Fe2SSe (P4mm); LDA; DOS near EF (about ±0.2 eV) 0.646 states/eV per atom; mean Fermi speed 2.784 10⁵ m/s
TaS2, Fe replacing Ta in a sheet, 1 in every 12 substituted; PBE (remark: doubtful); workfunction 5.18 eV
ordered Ge0.875Si0.125 (Pmm2), neutral vacancy on the Ge sublattice (site 4 of 5), biaxially strained by +3% in the (100) plane ({110} in cubic notation), cell of 32 atoms; PBEsol; average nearest-neighbor outward relaxation at the defect site -0.301 Å; maximum displacement of a host atom from its unrelaxed position 0.457 Å
Sc2Nb2AuAg(0 1 0) surface (Cm), 7.6 Å thick film; PBE; E_surf 1.47 J/m^2
hexagonal-diamond Ge (P63/mmc), (11-20) surface, 12.0 Å film, hydrogen-capped; PET-MAD-S 1.6 (machine-learned potential); surface energy referenced to the bulk and molecular H2 0.435 J/m^2
In4AlP3Sb2(11-20) surface (R3m), 4.3 Å thick film; r2SCAN; E_vac − E_VBM 5.42 eV
WMoGe2Si2(1 1 0) surface (P4mm), 9.3 Å thick film; PET-OMAD-S (machine-learned potential); E_surf 1.91 J/m^2
NaNbS2(10-10) surface (P6_3/mmc), 11.8 Å thick film; MACE-MPA-0 (machine-learned potential); E_surf 0.94 J/m^2